| formula | system | functional | closest nonbonded contact between adsorbate F and surface C [angstrom] |
|---|---|---|---|
| hexafluoroacetylacetone (enol) adsorbed on a free sheet of graphene | coverage 0.77 per nm², intact | r2SCAN+rVV10 | 3.04 |